| crystal | space group | theory | density [g/cm³] | energy above competing phases [meV/atom] | cohesive energy [eV/atom] |
|---|---|---|---|---|---|
| PbPt2GaAl3O11 | P63mc | r²SCAN | 8.09 | 65 | 5.25 |